First-principles data

| Compound | Space group | Method | Calculated lowest direct band-gap energy E_dir [eV] |
|---|---|---|---|
| monoclinic ScAlO3 | No. 12 | HSE | 6.322 |
| rhombohedral GeSb2Te4 | No. 160 | optB88-vdW | 0.272 |